First-principles data

| Compound | Space group | Case | Functional | Remark | Result |
|---|---|---|---|---|---|
| CuAuMg6Zn4 | No. 44 | - | HSEsol | - | electronic density of states near the Fermi level (within about 0.4 eV) 0.213 states/eV per atom |
| Sc3Bi2S | No. 12 | - | SCAN | - | electronic density of states near the Fermi level (within about 0.4 eV) 0.434 states/eV per atom |
| W3RuCN | No. 5 | - | optB88-vdW | - | electronic density of states near the Fermi level (within about 0.4 eV) 0.517 states/eV per atom |
| BaCrSO | No. 11 | - | EV93 | - | electronic density of states near the Fermi level (within about 0.4 eV) 0.610 states/eV per atom; largest local magnetic moment (spin contribution) 2.819 μB |
| NbW3 | P4/mmm | - | WC | - | electronic density of states near the Fermi level (within about 0.4 eV) 0.408 states/eV per atom |
| Pd6CuAu2Zn3 | No. 65 | at 20 GPa | r2SCAN+SOC | - | electronic density of states near the Fermi level (within about 0.4 eV) 0.247 states/eV per atom |
| LaGd2Pb9 | No. 164 | - | DFT (PBEsol) | - | electronic density of states near the Fermi level (within about 0.4 eV) 1.042 states/eV per atom; spin polarization near the Fermi level -43.80 %; maximum zone-centre vibrational frequency of the computational cell 122.2 cm-1; largest local magnetic moment (spin contribution) 6.912 μB; ΔH_mix relative to GdPb3 (Pm-3m) and LaPb3 (Pm-3m) 0.165 meV/atom |
| C15 TiCo2 | Fd-3m | - | PBEsol+SOC | - | electronic density of states near the Fermi level (within about 0.4 eV) 1.424 states/eV per atom |
| Mo2Ni4Al3Ga3 | I4/mmm | - | BEEF-vdW | - | electronic density of states near the Fermi level (within about 0.4 eV) 0.541 states/eV per atom |
| MgFe2O3 | No. 12 | - | optB88-vdW | not the ground state | electronic density of states near the Fermi level (within about 0.4 eV) 0.672 states/eV per atom; largest local magnetic moment (spin contribution) 3.402 μB |
| Ni6In5Sn | R32 | +1.5% shear strain between [0001] and [1-100] | DFT (PBEsol) | - | electronic density of states near the Fermi level (within about 0.4 eV) 0.544 states/eV per atom; energy relative to the unstrained structure 0.601 meV/atom; σ_shear 0.755 GPa |
| SrCu3O4 | No. 65 | - | TM | - | electronic density of states near the Fermi level (within about 0.4 eV) 0.369 states/eV per atom; largest local magnetic moment (spin contribution) 0.000 μB |
| ZrTi2N3 | No. 123 | - | r2SCAN+SOC | - | electronic density of states near the Fermi level (within about 0.4 eV) 0.397 states/eV per atom |
| Y10ZnIn | I4/mmm | - | HISS | - | electronic density of states near the Fermi level (within about 0.4 eV) 1.117 states/eV per atom |
| Nb5Pb | No. 10 | - | DFT (PBEsol) | doubtful: it relaxed to a cell whose proportions differ from the given one's by over 8% | electronic density of states near the Fermi level (within about 0.4 eV) 0.815 states/eV per atom; maximum zone-centre vibrational frequency of the computational cell 236.9 cm-1 |
| NiAg3 | No. 12 | - | DFT-LDA | - | electronic density of states near the Fermi level (within about 0.4 eV) 0.709 states/eV per atom; largest local magnetic moment (spin contribution) 0.000 μB |